Calculated properties

SiICH2CHCH2 adsorbed at the (011) face of IrSi with Si termination (axis convention b < a < c) | rev-vdW-DF2 | adsorbate net charge from Bader charge analysis 0.03 e | ΔΦ upon adsorption (1 adsorbate per 1.57 nm²) -0.41 eV | highest unscaled harmonic adsorbate frequency ω_max 2998 cm^-1
Cp adsorbed on Si-terminated C49-TiSi2(021) (axes a < c < b) | rev-vdW-DF2 | adsorbate net charge from Bader charge analysis -0.61 e | ΔΦ upon adsorption (1 adsorbate per 1.36 nm²) -0.40 eV | highest unscaled harmonic adsorbate frequency ω_max 3141 cm^-1
Ru(chd) adsorbed on Ru(0001) precovered with 7.5 CO per nm², 1.59 nm² cell, chd: 1,3-cyclohexadiene | rev-vdW-DF2 | adsorbate net charge from Bader charge analysis 0.46 e | change in work function due to adsorption -0.71 eV | highest unscaled harmonic adsorbate frequency ω_max 3113 cm^-1
pyridine adsorbate on a bare Mo(110) slab, coverage 0.89 per nm², intact | r2SCAN+rVV10 | Q_Bader(adsorbate), net -1.15 e | adsorbate-induced work function change -0.60 eV
further Al atom added to Ir(111) with an existing Al coverage of 11.6 atoms nm⁻², 1.03 nm² cell | rev-vdW-DF2 (remark: the surface itself rearranges; the layer rearranges into a higher form than its reference, and a lower one may exist; the search may have missed a lower arrangement of the layer) | adsorbate net charge from Bader charge analysis 1.03 e | change in work function due to adsorption -0.02 eV | highest unscaled harmonic adsorbate frequency ω_max 254 cm^-1
BuSH adsorbed on α-cristobalite SiO2(101) with 2.4 OSiMe3 and 2.4 OH per nm², coverage 0.61 per nm², intact | r2SCAN+rVV10 (remark: distant slab atoms move, so it may depend on the cell's size; one of several forms of this termination) | Q_Bader(adsorbate), net 0.04 e | vacuum level shift ΔE_vac due to adsorption -0.20 eV
Ta(NH3)F adsorbate on an ε-TaN(10-11) slab with N termination | rev-vdW-DF2 | adsorbate net charge from Bader charge analysis 0.90 e | ΔΦ upon adsorption (1 adsorbate per 1.12 nm²) -0.34 eV | highest unscaled harmonic adsorbate frequency ω_max 3399 cm^-1
RuO4 on C2H5-covered, Al-terminated RuAl(100) (C2H5 coverage 4.7 nm⁻²), 1.07 nm² cell | rev-vdW-DF2 (remark: the layer rearranges into a higher form than its reference, and a lower one may exist) | adsorbate net charge from Bader charge analysis -5.11 e | change in work function due to adsorption 0.40 eV | highest unscaled harmonic adsorbate frequency ω_max 567 cm^-1
SiH3 adsorbed on Si-terminated NiSi2(111) precovered with 3.3 (EtCp) per nm², 1.54 nm² cell | rev-vdW-DF2 (remark: the layer has a lower arrangement that the search missed; the search may have missed a lower arrangement of the layer) | adsorbate net charge from Bader charge analysis 0.02 e | change in work function due to adsorption 0.11 eV | highest unscaled harmonic adsorbate frequency ω_max 2154 cm^-1
adsorbed Ti(CH3)(NH)Cl3 on N/Ti-terminated TiN(100) | rev-vdW-DF2 | adsorbate net charge from Bader charge analysis -1.36 e | ΔΦ upon adsorption (1 adsorbate per 1.07 nm²) 1.64 eV | highest unscaled harmonic adsorbate frequency ω_max 3415 cm^-1
benzaldehyde adsorbed on bare Cu(111), coverage 1.14 per nm², intact | r2SCAN+rVV10 | Q_Bader(adsorbate), net -0.60 e | adsorbate-induced work function change -0.99 eV
atomic N adsorbed on Al-terminated γ-TiAl(110) | rev-vdW-DF2 | adsorbate net charge from Bader charge analysis -2.01 e | ΔΦ upon adsorption (1 adsorbate per 1.37 nm²) -0.05 eV | highest unscaled harmonic adsorbate frequency ω_max 525 cm^-1
Co(cyclo[CCHCHCHCH])(CO)2 adsorbed on Si-terminated CoSi2(111) | rev-vdW-DF2 (remark: some starts fell apart, so it may be short-lived) | adsorbate net charge from Bader charge analysis -1.15 e | ΔΦ upon adsorption (1 adsorbate per 1.49 nm²) -0.52 eV | highest unscaled harmonic adsorbate frequency ω_max 3150 cm^-1
Si2H6 on the 2×1 reconstructed Ge(100) surface terminated by one Cl per dimer atom, coverage 0.78 per nm², intact | r2SCAN+rVV10 (remark: at best metastable, as a reacted form is lower in r2SCAN+rVV10; some Bader basins are ill defined) | Q_Bader(adsorbate), net 0.01 e
CCHC adsorbed on Rh(111) precovered with 4.0 CO per nm², 1.01 nm² cell | rev-vdW-DF2 | adsorbate net charge from Bader charge analysis -0.51 e | change in work function due to adsorption -0.46 eV | highest unscaled harmonic adsorbate frequency ω_max 3044 cm^-1
atomic C on Ni(111) | rev-vdW-DF2 | adsorbate net charge from Bader charge analysis -0.51 e | ΔΦ upon adsorption (1 adsorbate per 0.85 nm²) 0.13 eV | highest unscaled harmonic adsorbate frequency ω_max 562 cm^-1